Simulation summary

The (100) surface of Ti5Cu in Cmmm (8.0 Å film) was studied in DFT (PBEsol), where its mean density of states in a window of roughly ±0.2 eV centred on EF equals 1.508 states/eV per atom. The (11-20) surface plane of nickel(II) telluride (NiTe) in R3m (15.5 Å slab) was studied in r²SCAN+rVV10+SOC, where its mean density of states in a window of roughly ±0.2 eV centred on EF equals 0.494 states/eV per atom. the tungsten rhenium oxide WReO6 in Amm2 was studied in DFT (LDA), where its mean density of states in a window of roughly ±0.2 eV centred on EF equals 0.290 states/eV per atom. Within DFT (PBEsol), the Ti3AsSe3 (0001) surface in P63/m (5.3 Å slab) is found to have a mean density of states in a window of roughly ±0.2 eV centred on EF of 0.895 states/eV per atom.